First-principles data

| Formula | Functional | Result |
|---|---|---|
| SiO₂ zeolite TON with 2 bridging CF₂ groups | r2SCAN-D4 | H₂O binding energy (BE) 37.2 kJ mol⁻¹; density 2.05 g/cm³ |
| CAN-type SiGeO4 with 9 CF2 bridges | r2SCAN-D4 | H₂O binding energy (BE) 34.8 kJ mol⁻¹; density 2.55 g/cm³ |
| framework Ti in STF-type SiO₂ (2 Ge) | PBE-D3 | H₂O binding energy (BE) 41.7 kJ mol⁻¹; CH₃CN binding energy (BE) 64.3 kJ mol⁻¹; largest free sphere diameter 4.7 Å |